First-principles data

Crystal	Symmetry	Case	Theory	Remark	Result	experimental value
manganese diselenide (MnSe2)	R-3m, No. 166	-	HSE06	-	largest local spin magnetic moment μ_spin 3.667 μ_B	MnSe2 (cubic, Pa-3): ordered moment 5 μB (for Mn, 4.2 K)
C8H28F10N4O2Ti2	P21/c	-	PBEsol+SOC	not the ground state; doubtful	largest local spin magnetic moment μ_spin 0.000 μ_B	-
EuPtGe3	I4mm	-	GGA-PBEsol	-	largest local spin magnetic moment μ_spin 6.517 μ_B	-
BOPV	P4/nmm, No. 129	-	HSE06	-	largest local spin magnetic moment μ_spin 2.271 μ_B	-
Cs2NaMnH6 (cesium sodium manganese hydride)	P-3m1, No. 164	+3% biaxial strain parallel to (0001)	AM05+SOC	-	largest local spin magnetic moment μ_spin 2.124 μ_B; largest magnitude of the atomic orbital moment μ_L 0.074 μ_B	-
Ag2Cr2SnS6 (silver chromium tin sulfide)	C2, No. 5	-	HSE06	-	largest local spin magnetic moment μ_spin 3.033 μ_B	-
C12H24MnN6O2S4	P2_1/c, No. 14	at 2 gigapascals	rVV10	-	largest local spin magnetic moment μ_spin 4.181 μ_B	-
Tl2MnSnTe4	I-42m	+1% biaxial strain in the (001) plane	GGA-PBEsol	-	largest local spin magnetic moment μ_spin 3.973 μ_B; E_strain 0.689 meV per atom; mean biaxial stress (tension positive) 0.438 GPa	-
BaVI4	P2/m	spins parallel	rev-vdW-DF2	-	largest local spin magnetic moment μ_spin 2.619 μ_B	-
Sc2TiVO6 (scandium titanium vanadium oxide)	R3, No. 146	-	HLE16	not the ground state	largest local spin magnetic moment μ_spin 2.654 μ_B	-
SrCrF6 (strontium chromium fluoride)	R-3m, No. 166	-	rSCAN	-	largest local spin magnetic moment μ_spin 2.024 μ_B	-
FeNbGe2 (iron niobium germanide)	Pmmn, No. 59	up-up-down-down antiferromagnetic order	GGA-PBEsol	-	largest local spin magnetic moment μ_spin 2.102 μ_B; DOS near E_F (about ±0.4 eV) 0.743 states/eV per atom	-
C4MnNTe5	C2/c, No. 15	-	rVV10	doubtful: differences from other cells or methods may come from unequal k-meshes, smearings or other settings	largest local spin magnetic moment μ_spin 0.969 μ_B	-
NiTa2Cl12 (nickel tantalum chloride)	P-1, No. 2	-1.2% strain applied along the [100] axis	rVV10	-	largest local spin magnetic moment μ_spin 1.471 μ_B; E_strain 0.431 meV per atom; σ_uniaxial (tensile > 0) -0.497 GPa	-
NbVI6 (niobium vanadium iodide)	P-31m, No. 162	-	r2SCAN+SOC	-	largest local spin magnetic moment μ_spin 2.469 μ_B; largest magnitude of the atomic orbital moment μ_L 0.033 μ_B	-
Hf2S5SeV	Cm, No. 8	at 3 gigapascals	HSE06	-	largest local spin magnetic moment μ_spin 1.090 μ_B	-
sodium ferrite (NaFeO2)	P2/c, No. 13	-	GGA-PBEsol	-	largest local spin magnetic moment μ_spin 3.654 μ_B	NaFeO2 (β, Pna21): ordered moment 4.2 μB (for Fe, 290 K)
MgMn5Te6 (magnesium manganese telluride)	P3m1, No. 156	-	LDA+U	-	largest local spin magnetic moment μ_spin 4.578 μ_B	-
Ba2CrNbO6 (barium chromium niobium oxide)	Fm-3m, No. 225	-1.6% strain applied along the [111] axis	PBEsol+SOC	not the ground state	largest local spin magnetic moment μ_spin 2.617 μ_B; largest magnitude of the atomic orbital moment μ_L 0.037 μ_B	-
CoIr5Si3 (cobalt iridium silicide)	I-4m2, No. 119	-	LDA	doubtful	largest local spin magnetic moment μ_spin 0.001 μ_B	-
Cl5MoORb2	I4mm, No. 107	same cell size and shape as Cs2MoOCl5	GGA-PBEsol	-	largest local spin magnetic moment μ_spin 0.809 μ_B	-
Cs2FeF5 (cesium iron fluoride)	P4/mmm, No. 123	-	MS1	-	largest local spin magnetic moment μ_spin 4.233 μ_B	-
UCuAs2 (uranium copper arsenide)	P4/nmm, No. 129	+1.5% biaxial strain in (001), no Poisson relaxation	HSE06	doubtful: differences from other cells or methods may come from unequal k-meshes, smearings or other settings	largest local spin magnetic moment μ_spin 2.038 μ_B	-
Ca2YRuO6 (calcium yttrium ruthenium oxide)	C2/m, No. 12	same cell size and shape as Ca2ScRuO6	HSE06	-	largest local spin magnetic moment μ_spin 2.189 μ_B	-